DFT results

CHGNet 0.3.0 (machine-learned potential) gives Be3VO4 (Pm-3m) a highest Γ-point phonon frequency of the simulation cell of 822.0 1/cm.
GGA-PBE gives ZrO2 (P42/nmc) (at 7.5 GPa) a frequency of the lowest Γ-point optical mode (negative values denote imaginary frequencies) of 138.0 1/cm.